Simulation summary

orthorhombic IrLaSb in Pnma; r2SCAN meta-GGA; Vzz at the La nucleus: 3.88 ×10²¹ V/m²; EFG asymmetry parameter η at the La site: 0.18; absolute value of eQV_zz/h at the lanthanum nucleus: 19.3 MHz; position of the highest-frequency peak in the lanthanum NQR spectrum: 4.12 MHz; Vzz at the Sb nucleus: 5.23 ×10²¹ V/m²; EFG asymmetry parameter η at the Sb site: 0.18
monoclinic Hf4Sc2C3S3 in C2/c; r2SCAN meta-GGA; E_f: -1.5 eV atom⁻¹
Mg5InGa4 in P4/mmm; r2SCAN meta-GGA; plasma frequency: 9.28 eV; vF,rms: 13.7 ×10⁵ m/s; bulk resistivity × electron mean free path: 8.23 ×10⁻¹⁶ Ω m²; minimum unscreened plasma frequency: 9.11 eV; Drude plasma energy (maximum over directions): 9.36 eV; resistivity–mean free path product along the best axis: 8.17 ×10⁻¹⁶ Ω m²
TlH2Br3 in C2/c; r2SCAN+rVV10; electron density-of-states effective mass: 1.0 m_e; Nc at 300 K: 2.6e+19 cm⁻³; energy distance from the lowest conduction band to the next: 0.52 eV; mh*: 2.5 m_e; mdh*: 3.2 m_e; effective density of states at the valence band edge at 300 K: 1.4e+20 cm⁻³